Calculated properties

Within ωB97M-V/SMD//B3LYP-D4 with no outer waters, the aqueous conversion of [TiCl(OH)3(H2O)2]⁻ (distorted octahedral, doublet) to [TiCl(OH)3]⁻ (tetrahedral, doublet) (liquid water as the balancing species) (remark: not checked against measurements) is found to have a standard free energy change ΔG° at 25 °C of -0.3 kJ mol⁻¹.
An As–Te defect pair (As$_\text{Ga}$–Te$_\text{As}$) in GaAs (gallium arsenide) (charge 0, spin 1/2, about C3v symmetry, nucleus: As with 4 Ga at 2.45 to 2.46 Å, 6.15 Å from the atom with the most spin, mean of 6 alike) was studied in DD-PBE0 on HSE06 geometries (remark: rough, as it's sensitive to the k-mesh), where its quadrupole coupling constant e²qQ/h of ⁷⁵As equals 6.18 MHz.
the reaction H2O2* → OOH* + H* on Ir(111) precovered with 3.1 acac per nm² (1.61 nm² cell, acac: acetylacetonate) was studied in optB88-vdW//rev-vdW-DF2 (remark: the same calculation in rev-vdW-DF2 missed its lab check on clean surfaces' barriers; the layer has a lower arrangement that the search missed; the search may have missed a lower arrangement of the layer; it binds differently on the clean surface; the clean surface's cell may differ in width), where its ΔE$_{a}$,app (covered − clean), with gas-phase reference states equals 0.11 eV.
An O atom (bonded to 3 Ga at 1.85 to 1.89 Å) in non-crystalline Ga$_{2}$O$_{3}$ (defect-free quenched configuration #6) was studied in DFT-r2SCAN (remark: such values missed their lab check; a learned potential made the glass), where its ¹⁷O C_Q equals 5.39 MHz and its asymmetry parameter of the nuclear quadrupole interaction equals 0.19.
a Ga dangling bond (backed by three N) with Ge in place of the Ga near the interface of SiO2 on the polar faces of Al0.25Ga0.75N (0.5 Å into the Al0.25Ga0.75N from interface 1, the metal face, (0001), of Al0.25Ga0.75N against SiO2) was studied in DFT-r2SCAN (remark: one site in one model; includes a wider rearrangement of the stack; the same calculation in HSE06 missed its lab check), where its defect transition level (+1/0) above E$_{V}$ of Al$_{0.25}$Ga$_{0.75}$N equals 1.49 eV.
Ag on Si's site in 4H-SiC in P63mc (4H polytype, charge -1, spin 1, on the hexagonal site of Si, about C3v symmetry, nucleus: Si with 4 C at 1.83 to 1.89 Å, 1.83 Å from the atom with the most spin, mean of 3 alike) was studied in DFT-HSE06, where its local spin population from Voronoi analysis equals 0.001 electrons, its s-projected spin magnetization within the atom's PAW sphere equals -0.002 electrons, its p contribution to the site's PAW-sphere spin magnetisation equals -0.005 electrons and its atomic d spin population ρ$_{d}$ (PAW sphere) equals 0.006 electrons.
Within HSE06 on HSE06+D3(BJ) geometries, a W atom (bonded to 5 Se at 2.50 to 2.52 Å; 2.6 Å from the defect's centre; 3.1 Å into the monolayer WSe2 from the other interface) at a Se vacancy (charge -1; spin moment 1 μB; 1.6 Å into the monolayer WSe2 from the interface) in a stack of non-crystalline HfO$_{2}$ on top of a single WSe$_{2}$ monolayer (remark: one small model of the interface) is found to have a W IAO charge (ground state) of 0.28 e.
Within DD-PBE0 on HSE06 geometries, a C–N defect pair (C$_\text{N}$–N$_\text{O}$) in sinoite (disilicon dinitride oxide) (+1 charge state, S = 1/2, symmetry close to C1) is found to have a combined contribution of all carbon atoms to the net spin magnetisation of 0.28 electrons, a combined contribution of all nitrogen atoms to the net spin magnetisation of 0.58 electrons, a combined contribution of all oxygen atoms to the net spin magnetisation of 0.01 electrons and a combined contribution of all silicon atoms to the net spin magnetisation of 0.14 electrons.
Within DFT-r2SCAN, InGaZnO4 (R3m) with Nb on 4% of the Ga sites (4.9×10²⁰ cm⁻³) (crystal with Ga and Zn in separate layers, periodic array of neutral dopants, at the undoped r2SCAN lattice, site symmetry m, no spin-orbit coupling) (remark: not checked against measurements) is found to have an rms electron–impurity matrix element times supercell volume at momentum transfer 0.50 Å⁻¹, 0.80 eV from the band edge of 3 eV Å³.
Within r²SCAN molecular dynamics, the recoil ejection of N from the surface of pristine Cu(110) after an uptake of 16.7 N atoms nm⁻² (single recoil event of 6.146 eV, N knocked outward at 0° to the surface normal, starting 0.05 Å below the highest atom, 4 N-Cu bonds to the substrate, 0.72 nm² supercell at 0 K) is found to have a ΔE$_{pot}$ at 6.02 fs of 0.98 eV, a ΔE$_{pot}$ at 12.94 fs of 2.62 eV, a ΔE$_{pot}$ at 20.2 fs of 3.88 eV, a ΔE$_{pot}$ at 32.44 fs of 4.71 eV, a ΔE$_{pot}$ at 48.85 fs of 5.21 eV and a ΔE$_{pot}$ at 71.31 fs of 5.73 eV.
A C atom (in C10H24N3W; bonded to 3 H and C; one of 6 alike) of the adsorbed product of the step O-H* + W(NtBu)2(NMe2)2 → O-W(NtBu)2(NMe2)* + HNMe2 on α-Al$_{2}$O$_{3}$ (0001) (hydroxylated, bridging OH: 15.3 nm⁻²) (0.73 nm⁻² coverage) was studied in r²SCAN on r²SCAN+rVV10 geometries (remark: the product may have lower forms), where its ground-state QTAIM charge of C equals 0.03 e, its Bader atomic charge q(C) in the core-hole final state, hole charge counted equals -1.11 e, its adsorbate Bader electron gain in the core-hole state (overstates charge transfer) equals 0.10 and its peak-to-peak variation of the initial-state carbon 1s shift among like atoms equals 0.42 eV.
the wet-etch step in which HF in water breaks the Ga-N bond of the GaN cluster model GaCl$_{2}$(H$_{2}$O)-NH$_{2}$ (3 extra explicit H2O, [etchant] = 1 M, incoming ligand coordinates to the metal first) was studied in ωB97M-V/C-PCM//B3LYP-D4 (remark: this method missed its lab check; the metal has fewer neighbors than in many solids, so may react far more easily than its film; the metal may hold too few waters; ωB97M-V's barriers on metals are below measured ones), where its Gibbs energy of activation at 25 °C taken as the largest increase from the reactants or any preceding minimum equals 47.6 kJ mol⁻¹ and its per-bond log10 TST rate (rate in s⁻¹) for 1 M etchant at T = 25 °C equals 4.5.
Be interstitial in carbon-doped oxide (SiCOH) with CH3:Si = 2:3 (in the +1 charge state, mean over the most stable site of each cell) was studied in DFT-r2SCAN (remark: the glass is a bond-switching model), where its Bader charge on the Be atom equals 1.77 e and its net spin moment equals 1 Bohr magnetons.
Within DFT-HSE06, N-vacancy defect near the interface between HfO$_{2}$ and GaN(0001) (1.5 Å into GaN from interface 1, Ga-polarity (0001) face of GaN touching HfO$_{2}$, 4 bonds to Ga) (remark: one site in one model; this method missed its lab check) is found to have an isotropic Ga-69 hyperfine coupling constant of the atom with the largest spin density, charge state -2 of 2477.4 MHz.
the reaction Mo(cyclo[CCHCHCHCHCH])(C6H6)* → Mo(C6H6)* + cyclo[CCHCHCHCHCH]* on Si-terminated Mo5Si3(110) was studied in harmonic transition-state theory on optB88-vdW//rev-vdW-DF2 (remark: the same calculation in rev-vdW-DF2 missed its lab check on barriers), where its log10(k$_{1}$/s⁻¹), forward step, T = 200 °C equals 4.9, its log10(k$_{1}$/s⁻¹), forward step, T = 300 °C equals 6.3, its log10(k$_{1}$/s⁻¹), forward step, T = 400 °C equals 7.2 and its log₁₀(k_−1/s⁻¹), reverse step, per site with θ = 1 for each reacting adsorbate, T = 300 °C equals 0.9.
Ir on Hf's site in monoclinic HfO2 in P21/c (charge +2, spin 3/2, about C1 symmetry, nucleus: O with 1 Ir at 1.99 Å and 3 Hf at 2.21 to 2.40 Å, 1.99 Å from the atom with the most spin) was studied in DFT-HSE06 (remark: the ground state is unsure), where its ¹⁷O hyperfine coupling (A$_{xx}$ + A$_{yy}$ + A$_{zz}$)/3 equals -4.56 MHz, its anisotropic part b of the ¹⁷O hyperfine interaction (A∥ = a$_{iso}$ + 2b) equals 4.31 MHz, its e²qQ/h for ¹⁷O equals -5.05 MHz, its nuclear quadrupole coupling asymmetry η equals 0.08, its local spin population from Voronoi analysis equals 0.132 electrons and its s-projected spin magnetization within the atom's PAW sphere equals 0.002 electrons.
Within r²SCAN-D4//rev-vdW-DF2, solid Tb(bipy)(hfac)3 (molecular solid, space group P-1, 4 f.u. per primitive cell, ordered approximation to the disordered crystal) (remark: the same calculation in rev-vdW-DF2 missed its lab check on differences between like compounds) is found to have a static-lattice sublimation energy of 161.6 kJ mol⁻¹, an enthalpy of sublimation at 298 K, estimated as the static sublimation energy minus 2RT of 156.6 kJ mol⁻¹ and a D4 dispersion contribution to the static sublimation energy of 105.2 kJ mol⁻¹.
An H atom (neighbours Zn at 1.93 Å (which has 3 O), In at 1.97 Å (5 O), In at 2.04 Å (5 O); nearest O at 2.60 and 2.76 Å) at an O vacancy holding one H (charge +1; as H on metal; the missing O was bonded to 3 In and 1 Zn; nearest metals Zn at 2.0 Å, In at 2.1 Å, In at 2.2 Å, In at 2.8 Å and In at 3.5 Å) in amorphous In-Zn-O with In:Zn = 2:1 was studied in LAK on r²SCAN geometries (remark: such values missed their lab check, which had only other elements; a learned potential made the glass), where its ²H quadrupole coupling constant C_Q equals -0.036 MHz and its asymmetry parameter of the nuclear quadrupole interaction equals 0.89.
Within r²SCAN + transition-state theory, a single O$_{2}$ molecule in an interstitial position in low-density (5.53 g/cm³) amorphous InGaZnO$_{4}$ (mean across sites adjacent to voids) (remark: a learned potential made the glass; not checked against measurements; it may sooner change its charge at most sites; a lower hop is often missed; one hop doesn't show how mobile it is) is found to have a log10 k for the minimum-barrier hop of O$_{2}$ to a new site (k in s⁻¹), q = 0, at 100 °C of -8.2, a log10 k for the minimum-barrier hop of O$_{2}$ to a new site (k in s⁻¹), q = 0, at 250 °C of -2.7 and a log10 k for the minimum-barrier hop of O$_{2}$ to a new site (k in s⁻¹), q = 0, at 400 °C of 0.4.
the reaction HF + Si(OH)(GeH$_{3}$)$_{3}$ → SiF(GeH$_{3}$)$_{3}$ + H$_{2}$O in aqueous solution (solutes in molecular (undissociated) form, 1 M in pure water, implicit solvation only) was studied in ωB97M-V/C-PCM//B3LYP-D4 (remark: checked against only a few measurements), where its ΔG of reaction (25 °C) equals -26.6 kJ mol⁻¹.
Within r²SCAN+rVV10, the reaction Hf-O + HCl → Hf-Cl + H-O of one molecule with one Hf-O bond in glassy Hf$_{2}$Si$_{2}$O$_{5}$N$_{2}$ (attack on Hf bonded to 6 O, cleaving one 1.96 Å bond to O that bridges 2 Hf at 147°, site chosen for low product energy) (remark: this method missed its lab check on reaction energies; a learned potential made the glass; other bonds change too; the search is unsure in glasses with a metal; the molecule splits at another bond first; the attacked bond doesn't fully break) is found to have an energy change on reaction, starting from the free gas and the gas-free glass (negative when favoured) of -1.92 eV.
A Mn–N defect pair (Mn$_\text{Ga}$–N$_\text{i}$) in GaN (gallium nitride) (charge -1, Cs symmetry, local vibrational mode: the highest of 3, mainly a stretch of N-N) was studied in DFT-r2SCAN, where its harm. freq. equals 1113 cm⁻¹, its harmonic vibrational frequency with the defect's ¹⁴N replaced by ¹⁵N equals 1095 cm⁻¹ and its harmonic LVM frequency (¹⁵N instead of ¹⁴N on one atom 1.43 Å away from the defect nitrogen) equals 1095 cm⁻¹.
F at the Σ5 (210)[001] symmetric tilt grain boundary in fcc Au (substituting for Au 0.7 Å from the boundary plane, one solute atom per 0.76 nm²) was studied in DFT-r2SCAN (remark: this method missed its lab check), where its segregation energy relative to a substitutional site in bulk Au (negative = favorable segregation) equals -0.15 eV.
A Zn atom (with a share of the trapped electrons; neighbours O at 1.94 and 2.19 Å; nearest metal Zn at 2.51 Å; 3.98 Å from the defect) at interstitial H (charge -1; as a hydroxyl; nearest metals Zn at 2.3 Å, Zn at 2.5 Å, Zn at 2.8 Å, Zn at 3.0 Å and Zn at 3.4 Å) in amorphous Ga-Zn-O with Ga:Zn = 1:5 was studied in DFT-r2SCAN (remark: not checked against measurements; a learned potential made the glass; metals trap two of the electrons, and in HSE06 such forms are almost never as stable as charge +1; includes a lasting rearrangement of the glass; without the cell's charged background, about 0.2 eV higher per unit of positive charge; with the core hole its sign may differ), where its initial-state contribution to the Zn 1s binding energy shift from the average over Zn atoms in the defect-free film equals 0.88 eV and its ΔE$_{B}$(Zn 1s, initial state) with respect to the same site in the defect-free cell equals 0.73 eV.
Zn at the C position (Zn$_\text{C}$) in Ti$_{2}$AlC (titanium aluminum carbide) in P6$_{3}$/mmc was studied in PBEsol on r²SCAN geometries (remark: not checked against measurements), where its dissolution energy of Zn with bulk Zn and diamond as reference states equals 5.55 eV.
Within TASK, an interface-adjacent O vacancy for o-Hf$_{0.5}$Zr$_{0.5}$O$_{2}$(100) on a-Al$_{2}$O$_{3}$ (4.6 Å from interface 2 on the o-Hf$_{0.5}$Zr$_{0.5}$O$_{2}$ side, site with 1 Hf and 2 Zr neighbours) (remark: one site in one model; a metastable level in HSE06; the same calculation in HSE06 missed its lab check) is found to have a position of the 0/-1 level above the valence-band top of orthorhombic Hf$_{0.5}$Zr$_{0.5}$O$_{2}$ of 4.80 eV and a position of the -1/-2 level above the valence-band top of orthorhombic Hf$_{0.5}$Zr$_{0.5}$O$_{2}$ of 4.70 eV.
A vacancy–H defect pair (V$_\text{Ga}$–H$_\text{i}$) in GaP (gallium phosphide) (charge 0, spin 1, about C3v symmetry, nucleus: Ga with 4 P at 2.34 to 2.37 Å, 2.34 Å from the atom with the most spin, mean of 3 alike) was studied in r²SCAN on HSE06 geometries (remark: the isotropic part lacks core polarization; in a test radical the isotropic part was over 25% off the all-electron value), where its A$_{iso}$(⁶⁹Ga) equals -22.2 MHz and its ⁶⁹Ga anisotropic hyperfine parameter b (A∥ = a + 2b) equals -0.73 MHz.
Within r²SCAN+rVV10, a neutral In atom on Si's site in H-covered Si(001)-2×1, strained by −3.0% in its plane (2.22 nm² cell) is found to have a Hirshfeld charge of the In atom (in the sixth atomic layer) of 0.09 e, a Hirshfeld charge of the In atom (in the ninth atomic layer) of 0.09 e and a Hirshfeld charge of the In atom (in the top atomic layer, without that site's H) of 0.22 e.
Within RPBE on rescaled r²SCAN geometries, H in an interstitial position (H$_\text{i}$) in Ta (tantalum) in P4$_{2}$/mnm (H$_{2}$ partial pressure of 1 bar, provided no compound precipitates) is found to have a log10 of the hydrogen solubility (atoms per host atom) at 800 °C of -2.1.
Within DFT-r2SCAN, H diffusion along the coincidence interface of Rh(111) with N-terminated wurtzite AlN(000-1) (4:3 heterointerface supercell, azimuthal angle 30°, misfit strain of -0.1% and -0.1% accommodated in AlN) (remark: this method missed its lab check; an idealized interface) is found to have an energy of the segregated solute minus that at its most stable site in bulk Rh of -0.09 eV.
Within rev-vdW-DF2//r²SCAN+rVV10, the removal of one surface atom as RhF3(g) on F-covered Rh(111) at a coverage of 12.1 F atoms/nm², starting from the clean surface (0.75 nm^2 surface supercell) (remark: not checked against measurements; a rebuilt layer, which a real surface needn't reach; an upper bound; r2SCAN+rVV10's magnetism here may be an artefact) is found to have a ΔE$_{removal}$ at the most favorable site found, with any ligands drawn from the surface of 2.85 eV.
gaseous SiCpCl2 (name: dichloro(cyclopentadienyl)silicon) was studied in binary-encounter-Bethe (BEB) theory on G0W0 levels//ωB97X-D3(BJ) (remark: not checked against measurements), where its total electron-impact ionization cross section Q$_{ion}$(70 eV) equals 21.9 Å², its total electron-impact ionization cross section Q$_{ion}$(100 eV) equals 20.9 Å², its total electron-impact ionization cross section Q$_{ion}$(200 eV) equals 16.1 Å², its total electron-impact ionization cross section Q$_{ion}$(500 eV) equals 9.26 Å² and its total electron-impact ionization cross section Q$_{ion}$(1000 eV) equals 5.56 Å².